First-principles data

We ran ωB97X-D3(BJ) on the gas-phase protolysis YCp3 + HCl → YCp2Cl + CpH and found that its S(products) − S(reactants) at 298 K and 1 bar is 69.0 J/(mol K) and its ZPE contribution to the enthalpy of reaction is 6.8 kJ/mol.

When the gas-phase protolysis ZrHCl3 + H2 → ZrH2Cl2 + HCl is calculated with ωB97X-D3(BJ), the S(products) − S(reactants) at 298 K and 1 bar is 28.4 J/(mol K) and the ZPE contribution to the enthalpy of reaction is 3.0 kJ/mol.

When the gas-phase reaction AlMeCl2 + H2O → AlCl2(OH) + CH4 is calculated with PBE0-D3(BJ) (remark: not checked against measurements), the reaction entropy at a temperature of 298 K and a pressure of 1 bar is -22 J/(mol K).

When the gas-phase oxidative addition of H₂S to Rh(acac) giving RhH(acac)(SH) (acac: acetylacetonate) is calculated with ωB97X-D3(BJ) (remark: a ground state's spin is unsure), the S(products) − S(reactants) at 298 K and 1 bar is -162.5 J/(mol K) and the ZPE contribution to the enthalpy of reaction is 9.4 kJ/mol.

When the gas-phase oxidative addition Rh(Me-amd)(CO) + CH4 → RhH(Me-amd)(CH3)(CO) (Me-amd: N,N'-dimethylacetamidinate) is calculated with ωB97X-D3(BJ), the S(products) − S(reactants) at 298 K and 1 bar is -131.6 J/(mol K) and the ZPE contribution to the enthalpy of reaction is -0.8 kJ/mol.

When the gas-phase reaction ZrCp(OH)3 → ZrCp(OH)2 + OH is calculated with PBE0-D3(BJ) (remark: not checked against measurements), the reaction entropy at a temperature of 298 K and a pressure of 1 bar is 147 J/(mol K).

When the gas-phase abstraction Ir(acac)(CO)2 + F → Ir(CH3C(O)CHC(CH2)O)(CO)2 + HF (acac: acetylacetonate) is calculated with ωB97X-D3(BJ), the S(products) − S(reactants) at 298 K and 1 bar is 17.4 J/(mol K) and the ZPE contribution to the enthalpy of reaction is -10.3 kJ/mol.

We ran ωB97X-D3(BJ) on the gas-phase silylation Hf(N(CH3)2)3Cp + SiH4 → Hf(N(CH3)2)2(SiH3)Cp + HN(CH3)2 and found that its S(products) − S(reactants) at 298 K and 1 bar is 33.3 J/(mol K) and its ZPE contribution to the enthalpy of reaction is 11.5 kJ/mol.

When the oxidative addition reaction RhCl₃ + PH₃ → RhH(PH₂)Cl₃ in the gas phase is calculated with ωB97X-D3(BJ) (remark: a ground state's spin is unsure; a species has a lower, rearranged form; the bond is only partly broken in the product), the S(products) − S(reactants) at 298 K and 1 bar is -145.4 J/(mol K) and the ZPE contribution to the enthalpy of reaction is 5.5 kJ/mol.

We ran ωB97X-D3(BJ) on the gas-phase protolysis Ti(N(CH3)2)2Cl2 + CH3OH → Ti(N(CH3)2)(CH3O)Cl2 + HN(CH3)2 and found that its S(products) − S(reactants) at 298 K and 1 bar is 8.2 J/(mol K) and its ZPE contribution to the enthalpy of reaction is 2.6 kJ/mol.

When the exchange reaction TiHI₃(g) + AlH₃(g) → TiH₂I₂(g) + AlH₂I(g) is calculated with ωB97X-D3(BJ), the S(products) − S(reactants) at 298 K and 1 bar is 26.3 J/(mol K) and the ZPE contribution to the enthalpy of reaction is 0.5 kJ/mol.

When the vapour-phase ligand metathesis Pt(CH₃)₂(1,5-C8H12) + Al(CH₃)₂Cl → Pt(CH₃)Cl(1,5-C8H12) + Al(CH₃)₃ (cod: 1,5-cyclooctadiene) is calculated with ωB97X-D3(BJ), the S(products) − S(reactants) at 298 K and 1 bar is 3.6 J/(mol K) and the ZPE contribution to the enthalpy of reaction is -3.1 kJ/mol.

When the gas-phase protolysis BBr2OCH3 + CH3OH → BBr(OCH3)2 + HBr is calculated with ωB97X-D3(BJ), the S(products) − S(reactants) at 298 K and 1 bar is -22.7 J/(mol K) and the ZPE contribution to the enthalpy of reaction is -7.1 kJ/mol.

When the gas-phase ligand exchange ScCp2Cl + Al(CH3)3 → Sc(CH3)Cp2 + Al(CH3)2Cl is calculated with ωB97X-D3(BJ), the S(products) − S(reactants) at 298 K and 1 bar is 5.1 J/(mol K) and the ZPE contribution to the enthalpy of reaction is -2.2 kJ/mol.

When the gas-phase protolysis Ru(acac)2(CO)2 + CH3CH(CH3)OH → Ru(CH3CH(CH3)O)(acac)(CO)2 + Hacac (Hacac: acetylacetone (enol), acac: acetylacetonate) is calculated with ωB97X-D3(BJ), the S(products) − S(reactants) at 298 K and 1 bar is 18.4 J/(mol K) and the ZPE contribution to the enthalpy of reaction is -2.3 kJ/mol.

We ran ωB97X-D3(BJ) on the exchange reaction TiH₂Cl₂(g) + BH₃(g) → TiH₃Cl(g) + BH₂Cl(g) and found that its S(products) − S(reactants) at 298 K and 1 bar is 8.7 J/(mol K) and its ZPE contribution to the enthalpy of reaction is -2.9 kJ/mol.